With LDA, we obtain for Hf1 N2 V1 Zr1 (R3m, #160) a volume of 12 Å³/atom.
With GAM, we obtain for Al1 La1 (Pm3̄m, #221) a volume of 26 Å³/atom.
With PBEsol, we obtain for Cs1 Fr3 H4 Pt2 (Amm2, #38) (+3% equibiaxial strain in (100), other strain components zero) a calculated band gap of 1.2 eV.
Calculations on Cs2PdTe2 (Immm) with mBEEF yield a hole mass (harmonic mean over directions) of 0.878 m_e.
Calculations on In1 N4 Sc2 Y1 (Cmmm, #65) ((001) plane strained biaxially by +0.5%) with PBEsol yield a calculated smallest direct gap of 0.736 eV.
Calculations on Cd1 Hg1 Ni1 Rh1 (F4̄3m, #216) (in the CdRhNiIn lattice) with MACE-MPA-0 (machine-learned potential) (remark: without LO-TO splitting) yield a highest zone-center phonon of 167 cm-1.
Calculations on Cd1 Pt5 (P4/mmm, #123) with OFR2 yield a formation energy of -0.1 eV/atom.
With LDA (VWN), we obtain for GeAlSbSe (P3m1) a calculated smallest direct gap of 0.549 eV.
With HSE06, we obtain for Heusler NbCo₂Sn a lowest optical phonon at the zone centre (negative if imaginary) of 161.7 cm⁻¹.
With HSE06, we obtain for Au1 Ca2 Pd1 (Fm3̄m, #225) ((110) plane strained biaxially by -1%) (remark: without LO-TO splitting) a highest zone-center phonon of 215 cm-1.
Calculations on Ba2 Cu1 Mg1 (R3m, #160) (in the Ba₂MgPd lattice) with HSE06 yield a density of states within about 0.2 eV of the Fermi level of 0.741 states/eV per atom and a mean Fermi velocity of 4.319 10⁵ m/s.
With HSE06, we obtain for CdZn3W4O16 (P2) a calculated band gap of 4.4 eV.
Calculations on As1 I1 Se1 (P3m1, #156) with PBEsol+D3+SOC yield an electron effective mass of 0.56 m_e.
Calculations on O1 S3 Y4 (Cmmm, #65) with r2SCAN yield a calculated band gap of 0.0 eV.
With PBEsol, we obtain for Cd1 Hg1 Mg1 Se3 (Cm, #8) a formation energy of -0.7 eV/atom.
With HSE06, we obtain for MgScZnGa (Pmmm) a formation energy of -0.4 eV/atom.
Calculations on V2 W1 (Fmmm, #69) with PBEsol yield a volume of 14 Å³/atom.
Calculations on ordered Si₀.₇₅Sn₀.₂₅ (Pm3̄m, #221) with TPSS (remark: doubtful) yield a density of states within about 0.2 eV of the Fermi level of 0.385 states/eV per atom.
Calculations on Ga1 Hf3 Ru2 (P4/mmm, #123) with optB88-vdW yield a density of states within about 0.4 eV of the Fermi level of 0.628 states/eV per atom.
Calculations on ZnAl2Se4 (I-42m) (-2% biaxial strain in the (110) plane) with PBEsol yield an energy relative to the unstrained cell of 6.309 meV/atom and a mean in-plane stress, positive in tension of -2.233 GPa.
Calculations on ScMoB2 (Amm2) with r²SCAN+D3(BJ) yield a formation energy of -0.7 eV/atom.
Calculations on ordered SnSe₀.₇₅Te₀.₂₅ (R3̄m, #166) ((0001) plane strained biaxially by +1.5%) with optB88-vdW yield a calculated band gap of 0.0 eV.
With AM05, we obtain for Al2S3 (I41md) a volume of 24 Å³/atom.
With PET-MAD-S 1.6 (machine-learned potential), we obtain for Al1 La2 Pt1 (Amm2, #38) a formation energy of -0.8 eV/atom.